{"formula": "bare W(110) vs. amorphous Si3N4 (4.3 nm⁻² NH2, 4.3 nm⁻² NH)", "case": "initial uptake of AlCl3 after the inhibitor (dimethylamino)trimethylsilane (100 Pa; a full layer wherever it stays), precursor at 10 Pa", "xc": "transition-state theory on rev-vdW-DF2//r2SCAN+rVV10 (no better than guessing on published processes)", "remark": "this method missed its lab check on sticking probabilities; first steps on ideal surfaces, not a film's selectivity; one patch of a glass that a learned potential made; the slab has a lower form; this approach missed its lab check on selectivity; uptake on Si3N4 may be too high; uptake on W(110) is rough", "orders of magnitude by which uptake on W(110) is faster than on Si3N4 at 150 °C": 0.0, "orders of magnitude by which uptake on W(110) is faster than on Si3N4 at 250 °C": -0.1, "orders of magnitude by which uptake on W(110) is faster than on Si3N4 at 350 °C": -0.7}